{"formula": "a vacancy of N at the 180° domain wall on (10-10) in wurtzite AlN", "case": "the zigzag inversion boundary IDB*, at -2% biaxial strain across the polar axis, charge +1, one defect per 92 Å² of wall, wall moving held flat", "xc": "LDA on r2SCAN+rVV10 geometries", "remark": "not checked against measurements; uncorrected for its images' field, which can attract the wall", "energy barrier for the DW to step through the point defect, easy direction of motion [eV]": 3.150, "domain-wall step barrier through the defect, harder direction [eV]": 3.435, "overall energy barrier for the domain wall to pass the defect, easier direction [eV]": 3.964, "overall energy barrier for the domain wall to pass the defect, harder direction [eV]": 3.979}
{"formula": "180° domain wall on (010) in ferroelectric orthorhombic Pca2_1 Hf₀.₅Zr₀.₅O₂ with N substituted for O at the wall", "case": "with the tetragonal pattern kept and the polar layers in register, cations ordered in planes that alternate along c, at -2% biaxial strain across the polar axis, charge -1, defect at (0.25, 0.75, 0.25) of the non-polar parent's cell, 3-fold O site, one defect per 53 Å² of wall, wall moving with oxygen staying in its cation tetrahedron", "xc": "r2SCAN on r2SCAN+rVV10 geometries", "remark": "not checked against measurements; the periodic cell distorts the wall's potential step; a lower state, in which the wall leaves or distant rows reverse, isn't counted; corrected for a drift in the clean cell's energy; uncorrected for its images' field, which can attract the wall", "energy barrier for the DW to step through the point defect, easy direction of motion [eV]": 0.017, "domain-wall step barrier through the defect, harder direction [eV]": 0.400}